DFT results

formula & space group & system & functional & E$_{ads}$(H) from BEEF-vdW [eV] & BEEF-vdW adsorption energy of OH [eV] & difference in adsorption energies (H minus OH) at the BEEF-vdW level [eV] \\
\hline
Pd$_2$Ru$_2$Zr$_2$Hf & I4/mmm & (001) facet, slab: large & BEEF-vdW, on RPBE's structures & -0.06 & -0.39 & 0.33 \\